VCr2O6 [P-421m]
functional: DFT-PBE
remark: doubtful: it includes the strain energy of another functional's geometry
ΔH_f: -2.2 eV per atom

rock-salt tin(II) sulfide [Fm-3m]
functional: DFT (r2SCAN)
remark: doubtful: it includes the strain energy of another functional's geometry
ΔH_f: -0.4 eV per atom
measured: SnS (Pnma): formation enthalpy -100 kJ/mol (298 K)